{"formula": "tetragonal Lu2RhNi", "sg": "No. 123", "xc": "PBEsol", "mean Fermi velocity [10⁵ m/s]": 5.473, "shear modulus (Hill average) [GPa]": 48.74, "Young's modulus (Hill average) [GPa]": 128.7, "elastic constant C11 [GPa]": 181.7, "elastic constant C12 [GPa]": 84.19, "elastic constant C13 [GPa]": 91.16}